Calculated properties

- N_O at the (100) twin boundary in monoclinic HfO2, q = -1, 1 solute atom per 1.10 nm²: HSE06 (remark: not checked against measurements; no finite-size charge correction) lowest segregation energy, referenced to a substitutional site in bulk HfO2 (negative values favour segregation) -0.05 eV